Simulation summary

| Formula | Symmetry | Case | Functional | Remark | Result |
|---|---|---|---|---|---|
| Ag6(SO4)(SeO4)F2 | F-43m | - | r2SCAN+rVV10 | - | net magnetic moment μ 0.00 Bohr magnetons per atom |
| Pr3Ni3Sb4 | I-43d | - | DFT (r2SCAN) | 4f moments left out | net magnetic moment μ 0.00 Bohr magnetons per atom |
| PmSmF6 | P321 | - | DFT (r2SCAN) | - | mass per unit volume 6.87 g/cm³; energy relative to competing phases 6 meV per atom |
| Sc3TiO6 | Ia-3, #206 | neutral point defect V_Ti, Ti-rich | r2SCAN+U | - | formation energy E_f 3.81 eV |
| Pd6Au3In | R-3m, #166 | - | DFT (r2SCAN) | - | shear modulus G 36 GPa; elastic modulus 101 GPa |
| Ir2SnSb | P-6m2 | - | DFT (r2SCAN) | - | compression modulus 177 GPa |
| NdAl3C3 | P63/mmc | - | DFT (r2SCAN) | - | mass per unit volume 4.71 g/cm³; energy relative to competing phases 10 meV per atom; density of states at the Fermi energy 0.05 per eV per atom |
| LuNiIn2 | Cmcm | (170) surface, no spin | DFT (r2SCAN) | - | workfunction 3.65 eV |
| ZrTiGeSi3 | C2 | - | DFT-PBEsol | - | net magnetic moment μ 0.00 Bohr magnetons per atom |
| K4P2O6·4H2O | Cc, #9 | - | G0W0 from r2SCAN | - | smallest direct quasiparticle gap from G0W0 on top of r2SCAN 7.85 eV; energy of the minimum direct gap above E_g in r²SCAN-based G₀W₀ 0.15 eV |
| Ba3Co(CN)3 | P63/m, #176 | - | DFT (r2SCAN) | - | mass per unit volume 4.43 g/cm³; energy relative to competing phases -135 meV per atom; atomisation energy per atom 5.54 eV per atom |
| Y2Sc2SnSiO | P4/nmm | - | DFT (r2SCAN) | - | volume 22.3 Å³ per atom |
| KNa3GeNb2TeO12 | C2/m, #12 | - | DFT (r2SCAN) | - | shear modulus G 79 GPa; elastic modulus 196 GPa |
| Ca9Fe2N8 | C2/m, #12 | - | DFT (r2SCAN) | - | mass per unit volume 2.98 g/cm³; energy relative to competing phases 63 meV per atom; atomisation energy per atom 4.38 eV per atom |
| Li3SrAlO4 | P-1 | - | r2SCAN+rVV10 | - | net magnetic moment μ 0.00 Bohr magnetons per atom |
| Heusler Ni2ZrSn | - | (111) slab, no spin | DFT (r2SCAN) | - | E_surf 1.74 J/m^2 |
| RaCu2TiS4 | P2221, #17 | - | hybrid DFT (HSE06) | - | calculated band gap E_g 2.31 eV |
| Rh3Pb3Bi4 | I4/mcm, #140 | (001) slab | r2SCAN+rVV10 | - | workfunction 4.15 eV |
| CeMnGe | P4/nmm, #129 | - | DFT (r2SCAN) | - | mass per unit volume 6.77 g/cm³; energy relative to competing phases -33 meV per atom; atomisation energy per atom 4.34 eV per atom; density of states at the Fermi energy 0.32 per eV per atom |
| MgZrAs2 | I41/amd, #141 | - | DFT (r2SCAN) | - | shear modulus G 50 GPa; elastic modulus 127 GPa |
| KNa2Sb | Fm-3m, #225 | (111) slab | r2SCAN+rVV10 | - | ionization energy 2.17 eV |
| La2Pd6B | R-3m | (21-31) surface | DFT (r2SCAN) | - | workfunction 3.89 eV |
| Ga6Ge2BiAs3 | Cm, #8 | (010) slab | DFT (r2SCAN) | - | workfunction 4.59 eV |
| V2Ga5 | P4/mbm, #127 | (401) slab | r2SCAN+rVV10 | - | workfunction 4.63 eV |